| Crystal | Case | Method | Remark | Result |
|---|---|---|---|---|
| clean Si(100)-p(2×2) with buckled dimers | Cl atom (bonded to Si of the surface; one of 2 alike) of reacted HfCl4 (split into Cl2Hf (on Si) and 2 × Cl (on Si)), 0.85 nm⁻² coverage | r2SCAN ΔSCF on r2SCAN+rVV10 geometries | not checked against measurements; other products may be lower | core-level Cl 2p3/2 binding-energy shift (relative to Cl bonded to Hf in gaseous HfCl4) -2.21 eV; initial-state part of the Cl 2p3/2 shift (relative to Cl bonded to Hf in gaseous HfCl4) -0.37 eV; final-state (screening) part of the Cl 2p3/2 shift (relative to Cl bonded to Hf in gaseous HfCl4) -1.84 eV |
| pristine Ru(0001) | Cl atom (bonded to 3 Ru of the surface; one of 3 alike) of reacted GeCl4 (split into ClGe (on Ru) and 3 × Cl (on Ru)), 0.99 nm⁻² coverage | PBEsol ΔSCF on r2SCAN+rVV10 geometries | not checked against measurements; other products may be lower | core-level Cl 2p3/2 binding-energy shift (relative to Cl bonded to Ge in gaseous GeCl4, after adding the adsorbate-free surface's work function) -2.41 eV |
| α-cristobalite SiO2(101) with 4.9 single silanols per nm² | Cl atom (in Cl3Zr; bonded to Zr; accepting an H bond from O; one of 3 alike) of the adsorbed product of the step O-SiMe3* + ZrCl4 → O-ZrCl3* + SiMe3Cl (earlier: SiMe3(NMe2) binds at O-H and loses NMe2 as HNMe2), coverage 0.61 per nm² | r2SCAN ΔSCF on r2SCAN+rVV10 geometries | not checked against measurements; the product may have lower forms | core-level Cl 2p3/2 binding-energy shift (relative to Cl bonded to Zr in gaseous ZrCl4) -1.25 eV; initial-state part of the Cl 2p3/2 shift (relative to Cl bonded to Zr in gaseous ZrCl4) -0.61 eV; final-state (screening) part of the Cl 2p3/2 shift (relative to Cl bonded to Zr in gaseous ZrCl4) -0.64 eV |
| Mo(110), with half a layer of O in threefold hollows (2×1) | Cl atom (bonded to 3 Mo of the surface) of reacted BCl3 (split into BCl2 (on Mo and O) and Cl (on Mo)), coverage 0.89 per nm² | RPBE ΔSCF on r2SCAN+rVV10 geometries | not checked against measurements; other products may be lower | core-level Cl 2p3/2 binding-energy shift (relative to Cl bonded to B in gaseous BCl3, after adding the adsorbate-free surface's work function) -2.90 eV |
| bare monoclinic HfO2(001) | Cl atom (in BCl2; bonded to B, and to 2 Hf of the surface) of reacted BCl3 (split into BCl2 (on Hf and O) and Cl (on Hf)), coverage 0.95 per nm² | HSE06 ΔSCF on r2SCAN+rVV10 geometries | not checked against measurements; the surface is metastable, as it has a lower form; other products may be lower | core-level Cl 2p3/2 binding-energy shift (relative to Cl bonded to B in gaseous BCl3) -1.81 eV |
| pristine Rh(111) | Cl atom (bonded to Ta, and to 2 Rh of the surface; one of 2 alike) of intact adsorbed TaCl5, 1.01 nm⁻² coverage | r2SCAN ΔSCF on r2SCAN+rVV10 geometries | not checked against measurements | core-level Cl 2p3/2 binding-energy shift (relative to Cl bonded to Ta in gaseous TaCl5, 2.32 Å from its heavy neighbour, after adding the adsorbate-free surface's work function) -1.70 eV; initial-state part of the Cl 2p3/2 shift (relative to Cl bonded to Ta in gaseous TaCl5, 2.32 Å from its heavy neighbour, after adding the adsorbate-free surface's work function) 1.01 eV; final-state (screening) part of the Cl 2p3/2 shift (relative to Cl bonded to Ta in gaseous TaCl5, 2.32 Å from its heavy neighbour, after adding the adsorbate-free surface's work function) -2.71 eV |
| clean β-Si3N4(0001) surface | Cl atom (bonded to Si of the surface; Cl-surface Si 2.05 Å) of the adsorbed product of the step HfCl3* → HfCl2* + Cl* (earlier: HfCl4 dissociates at its bond to Cl), 0.67 nm⁻² coverage | HSE06 ΔSCF on r2SCAN+rVV10 geometries | not checked against measurements; the surface is metastable, as it has a lower form; the product may have lower forms | core-level Cl 2p3/2 binding-energy shift (relative to Cl bonded to Hf in gaseous HfCl4) -2.30 eV |
| Ir(111), with a quarter layer of O in fcc hollows (2×2) | Cl atom (in Cl3Si; bonded to Si; one of 2 alike) of reacted Si2Cl6 (split into Cl2Si (on Ir and O), Cl3OSi (with O from the slab, on Ir) and Cl (on Ir)), coverage 0.98 per nm² | r2SCAN ΔSCF on r2SCAN+rVV10 geometries | not checked against measurements; other products may be lower; a charge-transfer final state, so the main line may lie higher | core-level Cl 2p3/2 binding-energy shift (relative to Cl bonded to Si in gaseous Si2Cl6, after adding the adsorbate-free surface's work function) -0.73 eV; final-state (screening) part of the Cl 2p3/2 shift (relative to Cl bonded to Si in gaseous Si2Cl6, after adding the adsorbate-free surface's work function) -1.14 eV |
| bare a-Al2O3 | Cl atom (in Cl3Hf; bonded to Hf, and to Al of the surface) of reacted HfCl4 (split into Cl3Hf (on Al and O) and Cl (on Al)), 0.90 nm⁻² coverage | r2SCAN ΔSCF on r2SCAN+rVV10 geometries | not checked against measurements; one small patch, and a learned potential made the glass; other products may be lower | core-level Cl 2p3/2 binding-energy shift (relative to Cl bonded to Hf in gaseous HfCl4) 0.02 eV; initial-state part of the Cl 2p3/2 shift (relative to Cl bonded to Hf in gaseous HfCl4) 0.74 eV; final-state (screening) part of the Cl 2p3/2 shift (relative to Cl bonded to Hf in gaseous HfCl4) -0.72 eV |
| bare RuAl(110) | Cl atom (in Cl3Hf; bonded to Hf; Cl-Hf 2.38 Å) of reacted HfCl4 (split into Cl3Hf (on Al and Ru) and Cl (on Al and Ru)), coverage 1.00 per nm² | PBEsol ΔSCF on r2SCAN+rVV10 geometries | not checked against measurements; other products may be lower | core-level Cl 2p3/2 binding-energy shift (relative to Cl bonded to Hf in gaseous HfCl4, after adding the adsorbate-free surface's work function) -2.67 eV |